[r2SCAN shifted to the HSE06 gap] SnSbF₅ (Cc, No. 9): refractive index n (λ → ∞) = 1.76, clamped-ion dielectric permittivity ε(∞) = 3.09, n at 589 nm = 1.80, long-wavelength birefringence = 0.070, 589 nm birefringence = 0.082, V-number = 24
[r2SCAN shifted to the HSE06 gap+SOC] SbTeAt (P3m1, No. 156): refractive index n (λ → ∞) = 4.68, clamped-ion dielectric permittivity ε(∞) = 21.9, n at 589 nm = 4.23, long-wavelength birefringence = 0.848, 589 nm birefringence = 0.759, optical absorption edge at 1 μm⁻¹ (direct transitions only) = 0.41 eV
[r2SCAN shifted to the HSE06 gap] BaMg₂S₃ (Immm, No. 71): refractive index n (λ → ∞) = 2.15, clamped-ion dielectric permittivity ε(∞) = 4.60, n at 589 nm = 2.22, long-wavelength birefringence = 0.029, 589 nm birefringence = 0.034, V-number = 21
[r2SCAN+U+rVV10 shifted to the HSE06 gap] KLiVCl₆ (C2, No. 5): refractive index n (λ → ∞) = 1.85, clamped-ion dielectric permittivity ε(∞) = 3.43, n at 589 nm = 1.96, long-wavelength birefringence = 0.053, 589 nm birefringence = 0.078, optical absorption edge at 1 μm⁻¹ (direct transitions only) = 2.44 eV
[r2SCAN shifted to the HSE06 gap+SOC] BiCuW₂O₈ (P1̄, No. 2): refractive index n (λ → ∞) = 2.42, clamped-ion dielectric permittivity ε(∞) = 5.88, n at 589 nm = 2.75, long-wavelength birefringence = 0.371, 589 nm birefringence = 0.638, optical absorption edge at 1 μm⁻¹ (direct transitions only) = 2.04 eV
[r2SCAN+rVV10 shifted to the HSE06 gap] BaCa₂MgCl₈ (P2/m, No. 10): refractive index n (λ → ∞) = 1.68, clamped-ion dielectric permittivity ε(∞) = 2.82, n at 589 nm = 1.70, long-wavelength birefringence = 0.027, 589 nm birefringence = 0.028, V-number = 46
[r2SCAN shifted to the HSE06 gap] Sc₅Tc₂O₁₂ (C2/m, No. 12): refractive index n (λ → ∞) = 2.39, clamped-ion dielectric permittivity ε(∞) = 5.73, n at 589 nm = 2.32, long-wavelength birefringence = 0.340, 589 nm birefringence = 0.388, optical absorption edge at 1 μm⁻¹ (direct transitions only) = 1.87 eV
[r2SCAN+rVV10 shifted to the HSE06 gap] Na₂BaAs₄ (C2/c, No. 15): refractive index n (λ → ∞) = 3.35, clamped-ion dielectric permittivity ε(∞) = 11.2, n at 589 nm = 3.66, long-wavelength birefringence = 0.947, 589 nm birefringence = 1.407, optical absorption edge at 1 μm⁻¹ (direct transitions only) = 1.23 eV
[r2SCAN+U shifted to the HSE06 gap] MnAsO₄·H₂O (C2/c, No. 15): refractive index n (λ → ∞) = 1.80, clamped-ion dielectric permittivity ε(∞) = 3.24, n at 589 nm = 1.84, long-wavelength birefringence = 0.170, 589 nm birefringence = 0.188, V-number = 28
[r2SCAN+rVV10 shifted to the HSE06 gap] Cs₄La₃PuTe₈ (R3̄m, No. 166): refractive index n (λ → ∞) = 2.33, clamped-ion dielectric permittivity ε(∞) = 5.43, n at 589 nm = 2.55, long-wavelength birefringence = 0.123, 589 nm birefringence = 0.258, optical absorption edge at 1 μm⁻¹ (direct transitions only) = 2.15 eV
[r2SCAN shifted to the HSE06 gap] Sn3(P2O7)2 (P21/c): refractive index n (λ → ∞) = 1.73, clamped-ion dielectric permittivity ε(∞) = 3.00, n at 589 nm = 1.76, long-wavelength birefringence = 0.011, 589 nm birefringence = 0.012, V-number = 35
[r2SCAN+rVV10 shifted to the HSE06 gap] Sr₂ZnBiAs (P2₁/m, No. 11): refractive index n (λ → ∞) = 3.32, clamped-ion dielectric permittivity ε(∞) = 11.0, n at 589 nm = 3.99, long-wavelength birefringence = 0.827, 589 nm birefringence = 0.403, optical absorption edge at 1 μm⁻¹ (direct transitions only) = 0.77 eV